Task: estimate the GFN1-xTB (tight binding) result for GeSiC2 (R3m) (at 3 GPa).
Answer: volume per atom 12.3 Å3/atom

Task: estimate the r²SCAN result for RhRbCs2O6 (Fm-3m, no. 225) ((001)-plane biaxial strain: +1%).
Answer: E_strained − E_unstrained 0.892 meV/atom and half-trace of the in-plane stress tensor (compression negative) 0.883 GPa

Task: estimate the TM result for Si3Se4 (C2/m, no. 12) (remark: doubtful: it includes the strain energy of another functional's geometry).
Answer: formation enthalpy -0.11 eV/atom

Task: estimate the SevenNet-l3i5 (machine-learned potential) result for LaIrSbO6 (P-31c).
Answer: volume per atom 14.3 Å3/atom

Task: estimate the r²SCAN result for B6NP4As (P3m1, no. 156) (P = 5 GPa).
Answer: calculated energy gap 0.49 eV

Task: estimate the PBEsol result for CsRbAg6Se4 (Cm).
Answer: formation enthalpy -0.42 eV/atom

Task: estimate the LDA result for ordered Zr0.5Ti0.5S2 (C2/m, no. 12) (remark: doubtful: it includes the strain energy of another functional's geometry).
Answer: formation enthalpy -1.55 eV/atom

Task: estimate the vdW-DF2 result for rhombohedral AlLaO3 (R-3c, no. 167) (strained +1.5% in shear between [0001] and [11-20]).
Answer: harmonic average of the effective mass of holes over crystal directions 1.562 m_e

Q: What does LDA give for PdCoGe2Si2 (R-3m, no. 166)?
A: The density of states within about 0.2 eV of the Fermi energy is 0.266 states/eV per atom.

Q: What does LDA give for Ba2Mg4Cu2ZnCd (P4mm) (remark: doubtful: it includes the strain energy of another functional's geometry)?
A: The formation enthalpy is -0.05 eV/atom.

Task: estimate the PET-MAD-S 1.6 (machine-learned potential) result for Ta2Au3 (I4/mmm).
Answer: K_0 163 GPa

Q: What does PET-OMat-S (machine-learned potential) give for BeSiP2 (Amm2)?
A: The formation enthalpy is -0.32 eV/atom.